Computed values

## wurtzite InN (space group P63mc), Sb on In's site, charge +2, no free-carrier scattering, averaged over directions
HSE06 (partly with r2SCAN force constants) + T-matrix and Boltzmann transport results
remark: the same calculation in r2SCAN missed its lab check on dopants that give free carriers; the defect's scattering is probably a little low
defect concentration for a 10% reduction in lattice thermal conductivity at 300 K: 1.4e+19 cm⁻³
defect concentration for a 50% reduction in lattice thermal conductivity at 300 K: 2.5e+20 cm⁻³

## Cu(100) with Zr in a quarter of its top layer
PBEsol results
remark: the added element's arrangement is assumed
electron work function: 3.7 eV

## aqueous-phase deprotonation [Mn(NH₃)₃(H₂O)₃]²⁺ → [Mn(NH₃)₃(OH)(H₂O)]⁺ + H⁺ + H₂O
PBE0-D3(BJ)/SMD//B3LYP-D4 with 12 explicit outer waters results
remark: the same calculation in ωB97M-V/SMD missed its lab check; the method's mean absolute error on like measurements is 2.2 log units
−log₁₀ K_a (T = 25 °C): 7.4

## amorphous indium gallium zinc oxide with an atomic ratio of In:Ga:Zn = 2:1:3, In atom (neighbours O at 2.07, 2.09, 2.16 and 2.51 Å; nearest metal Ga at 2.96 Å; 2.2 Å from the defect) at an O vacancy holding one H (charge 0; as H on metal; the missing O was bonded to 2 In, 1 Ga and 1 Zn; nearest metals Zn at 2.1 Å, In at 2.2 Å, In at 2.2 Å, Ga at 2.2 Å and Zn at 3.4 Å)
HSE06 on r2SCAN geometries results
remark: not checked against measurements; a learned potential made the glass; this method's Ga and In couplings were 30 to 70% too small in two measured radicals; the isotropic part lacks core polarization; this form is never the stable one in HSE06
¹¹⁵In Fermi contact hyperfine coupling: 1417 MHz
smallest-magnitude principal value of the ¹¹⁵In hyperfine tensor: 1336 MHz
principal ¹¹⁵In hyperfine coupling constant of intermediate magnitude: 1344 MHz
A_max(¹¹⁵In) (hyperfine principal value of largest magnitude): 1571 MHz